1. CaF$_{2}$ (111) [Fm-3m] with a MoTe$_{2}$ (001) [P2$_{1}$/m] overlayer: r2SCAN+rVV10 d$_{min}$ (film–substrate) 3.31 Å, interface dipole Δ 0.03 eV
2. P6/mmm AlB2(0001) on P63/mmc MoSe2(0001): r2SCAN+rVV10 d$_{min}$ (film–substrate) 3.36 Å, interface dipole Δ 0.78 eV
3. BaCu$_{2}$S$_{2}$ (001) [Pnma] with a Hf$_{5}$Ge$_{3}$ (10-11) [P6$_{3}$/mcm] overlayer: r2SCAN+rVV10 d$_{min}$ (film–substrate) 2.37 Å, interface dipole Δ -1.60 eV
4. Fm-3m TaN(100) on R3c LiTaO3(11-20): r2SCAN+rVV10 d$_{min}$ (film–substrate) 2.00 Å, interface dipole Δ -0.42 eV